Calculated properties

Na₃Ce₂CrS₆ (C2/m) | r²SCAN | occupied S 3p band center relative to the Fermi level -3.45 eV
Ca₂InBiAs (P2₁/m) | r2SCAN+rVV10 | occupied Bi 6p band center relative to the Fermi level -2.49 eV | 4s orbital population per As atom (occupied states) 1.7 | occupied As 4s band center relative to the Fermi level -11.09 eV | 4p orbital population per As atom (occupied states) 4.6 | occupied As 4p band center relative to the Fermi level -2.82 eV
BaSn₂As₂ (R-3m) | r2SCAN+rVV10 | occupied As 4s band center relative to the Fermi level -11.14 eV | 4p orbital population per As atom (occupied states) 4.1 | occupied As 4p band center relative to the Fermi level -3.10 eV
SrLaNi₂P₂ (P-3m1) | r²SCAN | occupied P 3p band center relative to the Fermi level -3.28 eV
Y₅Sn₃C (P6₃/mcm) | r²SCAN | occupied C 2p band center relative to the Fermi level -1.79 eV
Y₄Bi₃Sb (P2/c) | r2SCAN+rVV10 | occupied Sb 5s band center relative to the Fermi level -9.31 eV | 5p orbital population per Sb atom (occupied states) 3.9 | occupied Sb 5p band center relative to the Fermi level -2.45 eV
Bi3TeSe3 (P21/m) | r2SCAN+rVV10 | occupied Te 5p band center relative to the Fermi level -3.45 eV | 4p orbital population per Se atom (occupied states) 4.5 | occupied Se 4p band center relative to the Fermi level -3.17 eV
Sc₂CBi (P6₃/mmc) | r²SCAN | occupied Bi 6p band center relative to the Fermi level -3.20 eV
SnBiAs (C2/m) | r2SCAN+rVV10 | occupied Bi 6p band center relative to the Fermi level -2.44 eV | 4s orbital population per As atom (occupied states) 1.7 | occupied As 4s band center relative to the Fermi level -10.47 eV | 4p orbital population per As atom (occupied states) 3.5 | occupied As 4p band center relative to the Fermi level -2.70 eV
Cs3U3SnS8 (R-3m) | r2SCAN+rVV10 | occupied Sn 5s band center relative to the Fermi level -5.47 eV | 5p orbital population per Sn atom (occupied states) 1.6 | 3p orbital population per S atom (occupied states) 4.6 | occupied S 3p band center relative to the Fermi level -3.36 eV
Ga3Bi (P4mm) | r²SCAN | occupied Bi 6p band center relative to the Fermi level -2.91 eV
MnGaCr4S8 (F-43m) | r²SCAN | occupied Cr 3d band center relative to the Fermi level -3.43 eV | 3p orbital population per S atom (occupied states) 4.7 | occupied S 3p band center relative to the Fermi level -4.61 eV
BiPt₄Te₈ (R-3m) | r2SCAN+rVV10 | occupied Te 5s band center relative to the Fermi level -11.95 eV | 5p orbital population per Te atom (occupied states) 4.1 | occupied Te 5p band center relative to the Fermi level -3.68 eV
La₄Sb₃S (P2/c) | r2SCAN+rVV10 | occupied Sb 5p band center relative to the Fermi level -2.26 eV | 3p orbital population per S atom (occupied states) 4.7 | occupied S 3p band center relative to the Fermi level -4.23 eV
GaSbS (Cmc2₁) | r2SCAN+rVV10 | occupied Sb 5p band center relative to the Fermi level -2.82 eV | 3p orbital population per S atom (occupied states) 4.6 | occupied S 3p band center relative to the Fermi level -4.27 eV
GeMoTe₆ (C2/m) | r2SCAN+rVV10 | occupied Te 5s band center relative to the Fermi level -11.73 eV | 5p orbital population per Te atom (occupied states) 4.1 | occupied Te 5p band center relative to the Fermi level -3.50 eV
La2FeC2 (C2/m) | r²SCAN | occupied C 2p band center relative to the Fermi level -2.55 eV
Ta₂CSeS (P3m1) | r2SCAN+rVV10 | occupied S 3p band center relative to the Fermi level -3.76 eV
Y₆RhSe₃S₂ (C2/m) | r²SCAN | occupied S 3p band center relative to the Fermi level -5.44 eV
La₄PtAsTe₂ (P2/m) | r2SCAN+rVV10 | occupied As 4s band center relative to the Fermi level -10.38 eV | 4p orbital population per As atom (occupied states) 3.8 | occupied As 4p band center relative to the Fermi level -2.38 eV | 5s orbital population per Te atom (occupied states) 1.6 | occupied Te 5s band center relative to the Fermi level -11.70 eV | 5p orbital population per Te atom (occupied states) 4.4
Sn₆SbAs₂Te₃ (C2/m) | r2SCAN+rVV10 | occupied Te 5s band center relative to the Fermi level -11.45 eV | 5p orbital population per Te atom (occupied states) 4.2 | occupied Te 5p band center relative to the Fermi level -3.04 eV
Ba₃LaSe₄ (Cmmm) | r2SCAN+rVV10 | occupied Se 4p band center relative to the Fermi level -3.74 eV
La6Sb5Se (C2/m) | r2SCAN+rVV10 | occupied Sb 5p band center relative to the Fermi level -2.18 eV | 4p orbital population per Se atom (occupied states) 4.6 | occupied Se 4p band center relative to the Fermi level -3.91 eV
EuAg₄Sb₂ (R-3m) | r²SCAN | occupied Sb 5s band center relative to the Fermi level -9.90 eV | 5p orbital population per Sb atom (occupied states) 3.9 | occupied Sb 5p band center relative to the Fermi level -3.04 eV
Y₅As₄S (Immm) | r²SCAN | occupied S 3p band center relative to the Fermi level -4.96 eV
CoNb₄C₂S₄ (P2/m) | r²SCAN | occupied S 3p band center relative to the Fermi level -4.23 eV
Cs₃LiU₂S₆ (C2/m) | r2SCAN+rVV10 | occupied S 3p band center relative to the Fermi level -3.06 eV
V₄SbTe₈ (F-43m) | r2SCAN+rVV10 | occupied Te 5s band center relative to the Fermi level -11.26 eV | 5p orbital population per Te atom (occupied states) 4.4 | occupied Te 5p band center relative to the Fermi level -2.88 eV
PaCoP (P-3m1) | r²SCAN | occupied P 3p band center relative to the Fermi level -4.28 eV
Zr₂As₂TeS (Imm2) | r²SCAN | occupied Te 5s band center relative to the Fermi level -11.26 eV | 5p orbital population per Te atom (occupied states) 4.2 | occupied Te 5p band center relative to the Fermi level -2.92 eV | 3p orbital population per S atom (occupied states) 4.7 | occupied S 3p band center relative to the Fermi level -2.89 eV
CaIn₂Sb₂ (P6₃/mmc) | r2SCAN+rVV10 | occupied Sb 5p band center relative to the Fermi level -2.93 eV
Ta₂NbTe₂Se₄ (P3m1) | r2SCAN+rVV10 | occupied Te 5p band center relative to the Fermi level -2.70 eV | 4p orbital population per Se atom (occupied states) 4.4 | occupied Se 4p band center relative to the Fermi level -3.21 eV